NiCd2 [Cmcm] was studied in DFT (r2SCAN), where its mean atomic volume equals 17.5 Å³/atom.
Cu9Al3Ge [P-43m] was studied in DFT (r2SCAN), where its mean atomic volume equals 12.5 Å³/atom.
InAs3Te6 [Cm] was studied in HSEsol, where its mean atomic volume equals 28.6 Å³/atom.
DyYNi3P3O [P4/nmm] was studied in DFT (r2SCAN), where its mean atomic volume equals 14.2 Å³/atom.
Y5RhAu9 [I4mm] was studied in DFT (r2SCAN), where its mean atomic volume equals 20.6 Å³/atom.
Within DFT (r2SCAN), K2GaAlSn4 [P21] is found to have a mean atomic volume of 29.3 Å³/atom.
W2MoTc [Fm-3m] was studied in DFT (r2SCAN), where its mean atomic volume equals 15.4 Å³/atom.
Within rev-vdW-DF2, LiZr2N2Cl2 [R-3m] is found to have a mean atomic volume of 16.0 Å³/atom.
Within DFT (PBEsol), NaMo3N4 [R3m] is found to have a mean atomic volume of 10.3 Å³/atom.
AlTi4Si2N8 [P63mc] was studied in DFT (r2SCAN), where its mean atomic volume equals 10.0 Å³/atom.
Within DFT (r2SCAN), Bi8TiF6 [P21/m] is found to have a mean atomic volume of 26.4 Å³/atom.
HfZr2Pd [Cmcm] was studied in DFT (PBEsol), where its mean atomic volume equals 20.2 Å³/atom.
Ba2FeScO6 [P63mc] was studied in r2SCAN+U, where its mean atomic volume equals 13.8 Å³/atom.
Fe3Co3Al4Si2 [Imm2] was studied in DFT (PBEsol), where its mean atomic volume equals 10.8 Å³/atom.
Zr3TiTa16N24 [C2/m] was studied in DFT (r2SCAN), where its mean atomic volume equals 11.2 Å³/atom.
La3Sc2Al3O12 [Ia-3d] was studied in hybrid DFT (HSE06), where its mean atomic volume equals 12.8 Å³/atom.